We ran r2SCAN+rVV10 with HSE06 band edges on Gd incorporated on the Mo sublattice in hexagonal molybdenum ditelluride (remark: the carriers may be the host's own; such peaks were too low in GaN; this method missed its lab check on levels) and found that its luminescence band maximum for radiative capture of an electron by the defect with charge 0 is 0.63 eV.
When a Zn atom (bonded to 5 O; 2.36 Å from the defect) at an O vacancy holding two H (charge +2; as one H on metal and a hydroxyl; the missing O was bonded to 2 In and 2 Zn; nearest metals Zn at 1.8 Å, In at 2.4 Å, In at 2.4 Å, Zn at 2.8 Å and Zn at 3.6 Å) in amorphous In-Zn oxide (In:Zn = 1:5) is calculated with r2SCAN meta-GGA (remark: not checked against measurements; a learned potential made the glass; without the cell's charged background, about 0.2 eV higher per unit of positive charge; with the core hole its sign may differ), the initial-state zinc 1s core-electron binding energy minus its mean value in the film without defects is -0.07 eV and the initial-state contribution to the Zn 1s binding energy shift, referenced to the same atom with no defect present is 0.17 eV.
We ran HSE06//r2SCAN+rVV10 on the reaction H(g) → H(surface) on bare GaAs(110) following hydrogen adsorption, 17.7 × 10¹⁴ cm⁻² H added (1.35 nm² cell) (remark: r2SCAN+rVV10 missed its lab check on metals; a rebuilt layer, which a real surface needn't reach) and found that its ΔEr averaged over coverage from 0 to this value is -2.15 eV.
We ran PBEsol on HSE06 geometries on a F–F defect pair (F_O–F_O) in quartz-type germanium oxide (charge +1, spin 1/2, about C1 symmetry) (remark: this charge is never the stable one) and found that its summed spin population Σρ(F) is 0.11 electrons, its summed spin population Σρ(Ge) is 0.51 electrons and its summed spin population Σρ(O) is 0.39 electrons.
When vanadium diffusion via vacancies in Ta₂AlC (#194) (on Al's site, paired with a vacancy of Al) is calculated with r2SCAN meta-GGA, the m_V, lowest-energy state is 1.37 μB, the ΔV_rel (ground state) is 0.2 Å³, the d_min(V-Ta) in the lowest-energy configuration is 2.85 Å and the d_min(V-Al) in the lowest-energy configuration is 3.00 Å.
When atomic Cl adsorbed on Si-terminated IrSi(011) (axes b < a < c) precovered with 5.1 OH per nm² (1.57 nm² cell) is calculated with rev-vdW-DF2, the total net Bader charge summed over the adsorbate atoms is -0.39 e, the adsorption-induced work function change is 0.06 eV and the highest adsorbate normal-mode frequency (harmonic approximation) is 232 1/cm.
When an ordered monolayer of the carboxylic acid C13H10O2 (R-COOH → RCOO* + H*, R = biphenyl-4-yl, H* on a surface anion) on (001) face of bare monoclinic HfO₂ (2.53 molecules per nm², 2 per cell) is calculated with r2SCAN+rVV10 on rev-vdW-DF2 geometries (remark: this kind of calculation missed its lab check; such changes were mostly too negative; the surface may rebuild to a lower form; includes a rearrangement of the surface), the ΔWF upon coating (vacuum-level offset, band bending not included) is -1.88 eV.
When the etch step (*Si)(*SiH)2SiH + Br2(g) → (*SiH)2SiHBr + *SiBr (Br2 breaking the Si-Si back bond) on Si(110), with one H on each top Si atom (1.25 nm² cell) is calculated with r2SCAN+rVV10, the ΔE_ZPE for forming the product from the separated reactants is 0.04 eV.
We ran rev-vdW-DF2 on SiH₂I₂ on silicon-terminated tetragonal MoSi₂(112) with a pre-existing CO coverage of 9.7 per nm² (1.24 nm² cell) (remark: the surface itself rearranges; the layer rearranges into a lower form than its reference; an adsorbed state may be short-lived; the layer has a lower arrangement that the search missed; may include a further rebuilding of the surface) and found that its minimum bond length from adsorbed-species iodine to surface silicon is 2.89 Å, its r_max(I–Si), adsorbate-internal bonds is 2.52 Å and its intra-adsorbate Si–H bond length is 1.48 Å.
When cuprous iodide (#216) (in shear on (111) along [11-2], other stresses relaxed) is calculated with RPBE (remark: the same calculation in r2SCAN missed its lab check; another distortion may set in much earlier), the ideal shear strength (first maximum of the true stress) is 2.00 GPa.
When an intermediate in the gas-phase exchange of ligands between ReCl₅ and BH₃ to give ReHCl₄ and BH₂Cl (triplet, with both the old and the new bonds) is calculated with PBE0-D3(BJ)//ωB97X-D3(BJ) (remark: not checked against measurements; strong spin-orbit coupling is left out), the relative enthalpy at 298 K (vs. separated reactants) is -91.9 kJ mol⁻¹.
We ran HSE06 + one-dimensional multiphonon theory on Pd on Ga's site in β-Ga2O3 (C2/m) (on the Ga site with 6 O neighbours at a mean 2.00 Å, net spin 0 μB at charge +1 and 1 μB at charge 0) (remark: from an extrapolated curve; other routes probably dominate; depends on where the coupling is taken; such values missed their lab check badly, and real capture can be far faster) and found that its direct multiphonon-emission cross section for conduction-band electron capture at 300 K, q = +1 is 8.7e-16 cm², its direct multiphonon-emission cross section for conduction-band electron capture at 150 K, q = +1 is 1.4e-15 cm², its direct multiphonon-emission cross section for conduction-band electron capture at 450 K, q = +1 is 7.6e-16 cm², its Cn (300 K, direct multiphonon capture, defect charge q = +1 before capture) is 2e-08 cm³/s and its thermal activation energy of σn near 300 K, electron capture at q = +1 is -0.01 eV.
When an O atom (bonded to 2 In and 2 Zn at 1.96 to 2.20 Å) in amorphous InGaZnO₄ cooled from the melt at 3 K/ps (defect-free, quenched sample 6) is calculated with HSE06 on r2SCAN geometries (remark: such values missed their lab check; a learned potential made the glass), the ¹⁷O QCC (C_Q) is 3.65 MHz.
We ran r2SCAN+rVV10 on the ligand transfer F* + BBr3 → Br* + BFBr2, which hands Br to a top Zn atom (originally bonded to 5 F) on ZnF₂(110) (1.65 nm² cell) and found that its bromine-zinc distance in the transition-state geometry, for the bond that forms is 2.52 Å, its boron-fluorine distance in the transition-state geometry, for the bond that forms is 1.39 Å, its r(B-Br) at the TS, bond broken is 2.48 Å and its lower limit of the imaginary vibrational frequency at the transition state is 73 1/cm.
We ran PW6B95-D3(BJ)//ωB97X-D3(BJ) on the gas-phase reaction between Ta(CH₃)₃Cl₂ and SiCl₂ yielding the insertion product Ta(SiCl₂CH₃)(CH₃)₂Cl₂ (remark: the same calculation in ωB97M-V missed its lab check on transition metals' reaction enthalpies) and found that its heat of reaction ΔH at 298 K is -170.0 kJ mol⁻¹.
When the Si₂H₆* → 2 SiH₃* reaction on silicon-terminated NiSi₂(111) carrying a 5.2 nm⁻² CH₂CHCH₂ precoverage (1.15 nm² cell) is calculated with harmonic transition-state theory on r2SCAN+rVV10//rev-vdW-DF2 (remark: the same calculation in rev-vdW-DF2 missed its lab check on clean surfaces' barriers; the surface itself rearranges; the layer rearranges into a lower form than its reference; the layer has a lower arrangement that the search missed; counts from the reactant's rearranged layer; the search may have missed a lower arrangement of the layer; no saddle, and the path may rise further), the log10 k_fwd (s⁻¹) at 200 °C is -16.2, the log10 k_fwd (s⁻¹) at 300 °C is -10.8 and the log10 k_fwd (s⁻¹) at 400 °C is -7.0.
We ran rev-vdW-DF2 on F out-diffusion at the Si-terminated tetragonal WSi₂(112) surface (the most weakly bound atom of an adsorbed layer of 4.8 F atoms/nm² (4 per cell), with the others left on the surface, from its most stable site 2.15 to 4.3 Å deep to that up to 2.15 Å deep) (remark: not checked against measurements; metastable, as a structure with a displaced host atom lies lower) and found that its overall barrier height excluding zero-point energy is 1.00 eV, its zero-point energy correction to the barrier is -0.02 eV and its prefactor of the rate constant at 300 °C is 8.1e+12 s⁻¹.
We ran RPBE ΔSCF on r2SCAN+rVV10 geometries on a C atom (in CH3; bonded to 3 H, and to 3 W of the surface) of the adsorbed product of the step InMe3 → InMe2* + Me* on (110) surface of tungsten with a 2×1 superstructure of oxygen in threefold hollows at half-monolayer coverage (coverage 0.88 per nm²) (remark: not checked against measurements; the product may have lower forms) and found that its work-function-corrected C 1s BE shift (adsorbate-free surface Φ added) relative to C coordinated to 3 H and one In in trimethylindium (TMI) vapor is -0.43 eV.
When the O atom (of those within 4 Å) whose 1s level changes most at an O vacancy (charge 0) in amorphous InGaZnO_x (In/Ga/Zn molar ratio 1/2/1) is calculated with LAK ΔSCF on r2SCAN geometries (remark: not checked against measurements; a learned potential made the glass; some sites include a lasting rearrangement of the glass), the O 1s BE shift vs. the defect-free film's O mean (average of 32 sites) is -0.13 eV, the O 1s core-level shift (CLS) from the mean O 1s BE of the defect-free film, minimum across 32 sites is -1.15 eV, the ΔBE(O 1s) relative to the O mean in the defect-free film (max of 32 sites) is 0.66 eV, the 1σ spread of the O 1s core-level binding-energy shift over 32 sites is 0.48 eV, the relative O 1s binding energy (O mean in the defect-free film set to zero), mean across the 7 sites with 2 Ga + 1 Zn coordination is 0.13 eV and the relative O 1s binding energy (O mean in the defect-free film set to zero), mean across the 3 sites with 2 In + 1 Ga coordination is -0.39 eV.
We ran HSE06 on r2SCAN geometries on an In atom (bonded to 5 O at 2.04 to 2.22 Å) in a-In₂O₃ (defect-free, quenched sample 7) (remark: such values missed their lab check, which had only other elements; a learned potential made the glass) and found that its ¹¹⁵In NMR quadrupolar coupling parameter C_Q is -178 MHz.
We ran a mean-field microkinetic model on optB88-vdW//rev-vdW-DF2 (worse than guessing on published processes) on Rh thermal ALD process [RhCl(PF₃)₂]2/NH₃/H₂ on Rh(111) (doses: 10 Pa for 2 s then 100 Pa for 10 s then 100 Pa for 10 s, with 5 s purges) (remark: this model missed its lab check; self-limited growth, with solid Rh2P favoured; not yet steady) and found that its net Rh GPC at 300 °C is 3.6 atoms/nm².
When an extra Zn atom in amorphous Pd80Si20 (relaxed from the largest voids, mean over sites) is calculated with RPBE on r2SCAN geometries (remark: not checked against measurements; a learned potential made the glass), the solution energy referenced to bulk Zn is -0.37 eV and the E_sol at the saddle point of the easiest hop, referenced to bulk Zn is 0.30 eV.
When interstitial F at the Si-terminated NiSi₂(111)–Ta-terminated WC-type TaN(0001) coincidence boundary (most stable site, one solute atom per 0.88 nm², matched at 7:12 surface cells, rotated by 10.9°, TaN strained by -1% and -1%) is calculated with r2SCAN meta-GGA (remark: an idealized interface, with no sites tried inside the TaN), the closest F-Ta separation at the solute atom is 2.05 Å, the closest F-Ni separation at the solute atom is 2.42 Å, the closest F-N separation at the solute atom is 2.60 Å, the closest F-Si separation at the solute atom is 2.62 Å, the net Bader charge of the F solute is -0.80 e and the site volume of the F solute from Voronoi tessellation is 11.9 Å³.
We ran HSE06-D3(BJ)//r2SCAN+rVV10 on the etch step (*N)2ZrF2 + HF(g) + H2O(g) → (*N)ZrF3 + *NH + H2O(g) (HF breaking the Zr-N back bond, with H2O as the proton's relay; once the site has reacted with 1 HF; Zr in place of the reacting Si atom; the site also has a dative bond to *NH; the site also has a dative bond to *NH2) on β-Si₃N₄(0001) surface with 6.0 NH₂ groups and 6.0 NH groups per nm² (1.50 nm² cell) (remark: not checked against measurements; a proton is already shared or passed in the adsorbed state) and found that its E_coads (both molecules before reaction, negative when bound) is -1.41 eV.